Simulation summary

3C-SiC, W_Si, 3C polytype, charge 0, spin 1, about Td symmetry, nucleus: C with 3 Si at 1.87 Å and 1 W at 2.03 Å, 2.03 Å from the atom with the most spin, mean of 4 alike | r²SCAN on HSE06 geometries (remark: in a test radical the isotropic part was over 25% off the all-electron value) | isotropic ¹³C hyperfine coupling a -9.99 MHz | axial ¹³C hyperfine coupling b (A∥ = a + 2b) -0.09 MHz
α-quartz SiO2 (space group P3221, trigonal), Ir_i, charge +2, spin 1/2, about C1 symmetry, nucleus: O with 2 Si at 1.68 to 1.70 Å and 1 Ir at 2.19 Å, 2.19 Å from the atom with the most spin | PBEsol on HSE06 geometries | isotropic ¹⁷O hyperfine coupling a -2.64 MHz | axial ¹⁷O hyperfine coupling b (A∥ = a + 2b) -1.01 MHz | quadrupole coupling eQVzz/h of ¹⁷O 6.39 MHz | net spin on the atom (in its Voronoi cell) 0.005 electrons
Ni2Al3 (space group P-3m1, trigonal), Re_Al, most favorable crystallographically distinct site | RPBE on r²SCAN geometries (remark: not checked against measurements) | solution energy (against bulk Re and bulk Al) 2.46 eV
amorphous MgSiO3, reaction Mg-O + NH3 → Mg-NH2 + H-O of one molecule with one Mg-O bond, at one 1.88 Å bond picked for a low product, with the attacked Mg bonded to 4 O, and the leaving O to 1 Si and 2 Mg at angles of 118° and 119° to the bond | transition-state theory on r²SCAN+rVV10 (remark: not checked against measurements; a learned potential made the glass; other bonds change too; the attacked bond doesn't fully break; no tunnelling or back reaction) | log10 of the prefactor in s⁻¹ (including the zero-point term, 25 °C) 15.1 | log10 of the prefactor in s⁻¹ (including the zero-point term, 400 °C) 13.8 | log10 of the prefactor in s⁻¹ (including the zero-point term, 900 °C) 13.4
IrSi (space group Pnma, orthorhombic), Ni diffusion by exchange with a vacancy, substitutional on the Si site, paired with a Si vacancy, b < a < c setting, chemical potentials limited by the elemental phases or spontaneous vacancy formation, competing compounds neglected | optB86b-vdW on r²SCAN geometries (remark: the same calculation in r2SCAN missed its lab check; an upper bound; diffusion in real samples may be far faster) | activation energy of diffusion with equilibrium vacancies (Ir-rich) 2.46 eV | activation energy of diffusion with equilibrium vacancies (Si-rich) 3.76 eV
Ge–O bond cleavage in GeH(SiH3)2-OH (a cluster model of SiGe) by F⁻ in aqueous solution, 3 additional explicit H₂O, etchant at 1 mol L⁻¹, associative reaction path | LC-ωPBE-D3(BJ)/SMD//B3LYP-D4 (remark: this method missed its lab check; in ωB97M-V/SMD it lies below a neighboring minimum, so is no barrier from that side) | Gibbs energy of the second transition state relative to the separated reactants (Ge-O breaks and 2 H transfers, 25 °C) 88.4 kJ/mol
a single Ga adatom on Zn(0001) | transition-state theory on PBEsol with r²SCAN+rVV10's prefactor (remark: the same calculation in r2SCAN+rVV10 missed its lab check on barriers; only a scale, as the barrier is under 3 kT) | rate per path of hopping in the easiest direction (25 °C) 6.8e+11 s⁻¹ | rate per path of hopping in the easiest direction (100 °C) 7.7e+11 s⁻¹ | rate per path of hopping in the easiest direction (250 °C) 8.8e+11 s⁻¹ | rate per path of hopping in the easiest direction (400 °C) 9.6e+11 s⁻¹
β-Si3N4(0001) functionalized with NH2 at 6.0/nm² and NH at 6.0/nm², band of the bend of NH bonded to two Si (the highest in wavenumber of 3 such; one mode per cell) at the reacting site after the step N-HfCl3* + NH3 → N-HfCl2(NH2)* + HCl (earlier: HfCl4 binds at N-H and loses Cl as HCl), cell area 1.5 nm² | DFT (PBEsol) (remark: not checked against measurements; the product may have lower forms; rough, from few k-points) | infrared intensity (per cell, summed over both in-plane directions) 350 km/mol
Ru(0001) (clean surface), C atom (in C6H5S; bonded to H and 2 C, and to Ru of the surface; C-C 1.43 to 1.44 Å, C-surface Ru 2.55 Å; one of 2 alike) of reacted PhSH (split into C6H5S (on Ru) and H (on Ru)), adsorbate coverage of 0.99 per nm² | r²SCAN ΔSCF on r²SCAN+rVV10 geometries (remark: not checked against measurements; other products may be lower) | core-level C 1s binding-energy shift (relative to C bonded to H and 2 C in gaseous PhSH, a weighted mean over 3 such atoms, after adding the adsorbate-free surface's work function) -0.63 eV | initial-state part of the C 1s shift (relative to C bonded to H and 2 C in gaseous PhSH, a weighted mean over 3 such atoms, after adding the adsorbate-free surface's work function) 2.22 eV | final-state (screening) part of the C 1s shift (relative to C bonded to H and 2 C in gaseous PhSH, a weighted mean over 3 such atoms, after adding the adsorbate-free surface's work function) -2.85 eV
Ta3N5 with an amorphous structure, one Ar atom | rev-vdW-DF2 on r²SCAN+rVV10 geometries (remark: not checked against measurements; a learned potential made the glass; in some cells a lower path may be missing, or what the saddle joins is unconfirmed, or the barrier is only a lower bound for its path) | barrier to permeation (highest point of the easiest path through the glass, relative to the free gas, median over 5 cells) 5.54 eV
wurtzite AlN (space group P63mc), Li on Al's site next to interstitial H, charge +1, spin 1, about Cs symmetry, nucleus: N with 4 Al at 1.87 to 1.90 Å, 2.91 Å from the atom with the most spin, mean of 2 alike | PBEsol on HSE06 geometries (remark: the ground state is unsure) | isotropic ¹⁴N hyperfine coupling a 0.84 MHz | axial ¹⁴N hyperfine coupling b (A∥ = a + 2b) 1.79 MHz | quadrupole coupling eQVzz/h of ¹⁴N 0.34 MHz | net spin on the atom (in its Voronoi cell) 0.067 electrons
pristine MgO(100), ordered monolayer of the sulfonic acid C10H5F17O3S (R-SO3H → RSO3* + H*, R = 1H,1H,2H,2H-perfluorodecyl, H* on a surface anion), 1-molecule cell, 2.84 molecules/nm² | BEEF-vdW on rev-vdW-DF2 geometries (remark: this kind of calculation missed its lab check; such changes were mostly too negative) | change in work function on coating (the step in the vacuum level, with no band bending) 1.94 eV
additional zirconium atom in the amorphous Si3N4 matrix, total cell charge 0, mean over cells of the lowest-energy site | DFT (r2SCAN) (remark: a learned potential made the glass; the guest binds to a flaw of the glass in some cells) | Bader charge of Zr 2.11 e | net spin moment 0.0 μB
Al(C2H5)F* dissociation into AlF* and C2H5* on the Al/Ru-terminated RuAl(110) surface | r²SCAN+rVV10//rev-vdW-DF2 (remark: this method puts whole depositions too far uphill; the slab's lower magnetic state isn't used) | reaction energy (each species adsorbed separately) -0.43 eV
HfZrO4 (space group Pc, monoclinic), Mg_Hf-Y_Hf pair, polar orthorhombic phase, Hf and Zr in alternate (001) planes, charge 0, spin 1/2, about C1 symmetry, nucleus: O with 2 Zr at 2.09 to 2.10 Å, 1 O at 2.17 Å and 1 Hf at 2.63 Å, with the most spin | DD-PBE0 on HSE06 geometries (remark: a lower, rearranged state exists) | isotropic ¹⁷O hyperfine coupling a -41.8 MHz | axial ¹⁷O hyperfine coupling b (A∥ = a + 2b) -94.6 MHz | quadrupole coupling eQVzz/h of ¹⁷O -9.64 MHz | net spin on the atom (in its Voronoi cell) 0.599 electrons
reaction of Rh(C5H7O2)(cod) with BCl3 in the gas phase to give Rh(cod)Cl and BCl2OC(CH3)(CHC(CH3)(O)), acac: acetylacetonate, cod: 1,5-cyclooctadiene | ωB97M-V//ωB97X-D3(BJ) (remark: not checked against measurements) | reaction enthalpy at 298 K -45.0 kJ/mol | Gibbs energy of reaction at 100 °C and 1 bar -52.0 kJ/mol | Gibbs energy of reaction at 200 °C and 1 bar -54.0 kJ/mol | Gibbs energy of reaction at 300 °C and 1 bar -56.1 kJ/mol | Gibbs energy of reaction at 400 °C and 1 bar -58.1 kJ/mol
Cu(100) (clean surface), surface Cu atom (bonded to 8 Cu, and to Cl of the adsorbate; level with the adsorbate-free surface's top heavy atom; one of 6 alike) beside the adsorbed product of the step WCl5 → WCl4* + Cl*, adsorbate coverage of 0.99 per nm² | r²SCAN+rVV10 (remark: may be in another magnetic state; the product may have lower forms) | shortest bond length Cu-Cu 2.46 Å | longest bond length Cu-Cu 2.58 Å | bond length Cu-Cl (to the adsorbate) 2.45 Å
O at an interstitial site in amorphous In-Ga oxide (In:Ga = 1:1 at. ratio), site that relaxes to a peroxide ion in charge state 0, with one O bonded to Ga at 1.94 Å and In at 2.27 Å and the second O to two Ga at 1.89 and 2.07 Å, E_F = E_CBM, μ referenced to ½O2 | DD-PBE0 (remark: a learned potential made the glass; not checked against measurements, and a related check on crystals missed; a single hole may be bound too weakly; one site in one model) | formation energy (charge -1) 0.26 eV
gas-phase reaction TiCl3(OSiMe3) → TiCl3 + OSiMe3 | a collision-limit estimate on CCSD(T)//PBE0-D3(BJ) (remark: not checked against measurements) | log10 of an upper bound on the high-pressure rate constant in s⁻¹ (200 °C) -34.2 | log10 of an upper bound on the high-pressure rate constant in s⁻¹ (300 °C) -24.8 | log10 of an upper bound on the high-pressure rate constant in s⁻¹ (400 °C) -18.2
clean anatase TiO2(101) surface, ordered monolayer of the carboxylic acid C8H8O2 (R-COOH → RCOO* + H*, R = benzyl, H* on a surface anion), 2-molecule cell, 3.45 molecules/nm² | r²SCAN+rVV10 on rev-vdW-DF2 geometries (remark: this kind of calculation missed its lab check; such changes were mostly too negative) | change in work function on coating (the step in the vacuum level, with no band bending) -1.14 eV
hexagonal La2O3(0001) hydroxylated to 10.0 OH groups/nm², surface O atom (bonded to 2 H and La; donating an H bond to O; 0.1 Å above the adsorbate-free surface's top heavy atom) beside intact adsorbed acetylacetone (enol), adsorbate coverage of 0.83 per nm² | r²SCAN+rVV10 (remark: one of several forms of this termination; the surface is metastable, as it has a lower form; at best metastable, as a reacted form is lower; a bond of the surface opens) | shortest bond length O-H 0.96 Å | longest bond length O-H 1.03 Å | bond length O-La 2.77 Å | hydrogen-bond length from H to its acceptor (donated to O) 1.57 Å
bare θ-TaN(0001), ending in Ta, C atom (in C5HF6O2; bonded to 3 F and C; one of 2 alike) of reacted hexafluoroacetylacetone (enol) (split into C5HF6O2 (on Ta) and H (on Ta)), adsorbate coverage of 1.12 per nm² | r²SCAN ΔSCF on r²SCAN+rVV10 geometries (remark: its lab check passed, but had no case like this; the surface is metastable, as it has a lower form; other products may be lower) | core-level C 1s binding energy (from the Fermi level, calibrated to one measured line) 291.46 eV
SiH3Cl adsorbate on Si-terminated NiSi2(111) bearing 9.5 Cl atoms nm⁻², surface cell area 1.15 nm² | rev-vdW-DF2 (remark: the surface itself rearranges) | net Bader charge on the adsorbate 0.01 e | work function change on adsorption -0.04 eV | highest harmonic wavenumber of the adsorbate 2200 cm-1
Si vacancy containing 3 H atoms close to the interface between HfO2 and the underlying Si(001), 3.1 Å into the silicon from its upper (001) interface with HfO2 (interface 1) | HISS (remark: one site in one model; not checked against measurements) | binding energy (positive if bound) relative to 3 free H atoms (charge -1 before and after) 9.18 eV | binding energy (positive if bound) relative to 3 free H atoms (Fermi level at the CBM of Si) 9.11 eV
glassy Ga2O3, hydroxyl's O at interstitial H (charge +1) | r²SCAN with a full core hole (remark: such values missed their lab check; a learned potential made the glass; some sites include a lasting rearrangement of the glass) | shift of the onset of the O K-edge absorption (relative to the same atom without the defect, mean over 31 sites) 1.72 eV | shift of the onset of the O K-edge absorption (relative to the same atom without the defect, lowest of 31 sites) 0.84 eV | shift of the onset of the O K-edge absorption (relative to the same atom without the defect, highest of 31 sites) 2.73 eV | scatter (1σ) of the shift of the onset of the O K-edge absorption (over 31 sites) 0.51 eV | shift of the onset of the O K-edge absorption (relative to the same atom without the defect, mean over the 26 sites where it's bonded to 2 Ga) 1.75 eV | shift of the onset of the O K-edge absorption (relative to the same atom without the defect, mean over the 5 sites where it's bonded to 3 Ga) 1.53 eV
Ge(100)(2×1) with 0.5 ML OH and 0.5 ML H paired on each dimer, with OH confined to one side of the row, Cl atom (in BCl2; bonded to B; one of 2 alike) of reacted BCl3 (split into BCl2HO (with OH from the slab, with no bond to the surface) and Cl (on Ge)), adsorbate coverage of 0.78 per nm² | r²SCAN ΔSCF on r²SCAN+rVV10 geometries (remark: its lab check passed, but had no case like this; other products may be lower) | core-level Cl 2p3/2 binding energy (from the vacuum level of the adsorbate-free surface, calibrated to one measured line) 204.56 eV
Ag (111) surface, no adsorbates, etch step CCl4(g) → CCl3 (on 1 Ag) + Cl (on 3 Ag) (CCl4 breaking its C-Cl bond), 1.15 nm² surface cell | r²SCAN+rVV10 | zero-point correction to the activation barrier (from the adsorbed state) -0.03 eV | zero-point correction to the transition-state energy (relative to the separated reactants) -0.03 eV | zero-point correction to the adsorption energy before reaction 0 eV | zero-point correction to the reaction energy (from the separated reactants to the product) -0.04 eV
CCHCHC adsorbed on Pt(111) | rev-vdW-DF2 (remark: this method missed its lab check) | formation energy (against CH4(g) and H2(g)) 4.41 eV
reaction C2H2* → 2 CH* on Al-terminated D023-ZrAl3(110) | harmonic transition-state theory on r²SCAN+rVV10//rev-vdW-DF2 (remark: the same calculation in rev-vdW-DF2 missed its lab check on barriers) | log10 of the forward rate constant in s⁻¹ (200 °C) 0.4 | log10 of the forward rate constant in s⁻¹ (300 °C) 2.7 | log10 of the forward rate constant in s⁻¹ (400 °C) 4.3 | log10 of the backward rate constant in s⁻¹ (300 °C, per site at unit coverages) 1.1 | log10 of the reaction probability per collision from the gas (300 °C) 0.0
rutile GeO2, Hg_Ge, total magnetization (μB): 1 for q = -1, 0 for q = -2 | HSE06 + one-dimensional multiphonon theory (remark: other routes probably dominate; such values missed their lab check badly, and real capture can be far faster) | direct multiphonon capture cross-section at 300 K (electron capture at charge -1) 6.3e-21 cm² | direct multiphonon capture cross-section at 150 K (electron capture at charge -1) 2.7e-21 cm² | direct multiphonon capture cross-section at 450 K (electron capture at charge -1) 9.4e-21 cm² | direct multiphonon capture coefficient at 300 K (electron capture at charge -1) 1.4e-13 cm³/s | activation energy of the capture cross-section near 300 K (electron capture at charge -1) 0.03 eV
single Au adatom on monolayer MoSe2, no chemical reaction with the support | DFT (PBEsol) (remark: the same calculation in r2SCAN+rVV10 missed its lab check) | binding energy against the free atom (positive if bound) 1.11 eV
Zr2Al2O7 with an amorphous structure, reaction Zr-O + NH3 → Zr-NH2 + H-O of one molecule with one Zr-O bond, for a single typical 2.17 Å bond, target Zr 8-fold coordinated by O, leaving O attached to 1 Al and 2 Zr at 97° and 112° to the bond | PBE0-D3(BJ) on r²SCAN+rVV10 geometries (remark: barely checked against measurements; a learned potential made the glass; other bonds change too; probably about 0.2 eV too low, to judge by coupled cluster on molecules; the search is unsure in glasses with a metal; includes the molecule's move from another atom, where it may react more easily; the attacked bond doesn't fully break) | activation barrier (from the molecule's lowest state beside the bond) 2.57 eV